Q: What does r2SCAN+rVV10 give for RbNa2I3 (#71)?
A: The ⟨q_Bader⟩(Rb) is 0.84 e, the ⟨q_Bader⟩(Na) is 0.86 e and the ⟨q_Bader⟩(I) is -0.86 e.

Task: estimate the r2SCAN meta-GGA result for AmMo2O7F (#13).
Answer: n(Am 6d) per atom summed over filled states 1.0, americium 6d band centre (filled states only, valence band top at zero) -5.31 eV, n(Am 5f) per atom summed over filled states 6.1, americium 5f band centre (filled states only, valence band top at zero) -0.67 eV, n(Mo 4d) per atom summed over filled states 3.4 and molybdenum 4d band centre (filled states only, valence band top at zero) -5.77 eV

Q: What does r2SCAN meta-GGA give for Ti3IrN (Imma)?
A: The reflectance at 450 nm is 43 %, the reflectance at 550 nm is 44 %, the reflectance at 633 nm is 49 % and the reflectance at 650 nm is 50 %.

Q: What does r2SCAN meta-GGA give for Li2ScSbO (P4/mmm)?
A: The ⟨q_Bader⟩(Li) is 0.88 e, the ⟨q_Bader⟩(Sc) is 1.73 e, the ⟨q_Bader⟩(Sb) is -1.91 e and the ⟨q_Bader⟩(O) is -1.58 e.